* antipolar o-Hf0.5Zr0.5O2 (211) film (Pbca, freestanding, 5 cation layers thick), Miller indices referred to a 10.0 × 5.2 × 5.1 Å cell, alternating Hf and Zr planes, under +1.5% biaxial strain, clean surfaces: one-shot HSE06 on r2SCAN+rVV10 orbitals and geometries (remark: this method missed its lab check; it may have no barrier to the lower form; only metastable; the k-mesh can miss a band edge) bulk-referenced IP of the surface with the higher vacuum energy 8.12 eV, ionisation energy from the bulk band edge (face with the lower vacuum level) 8.07 eV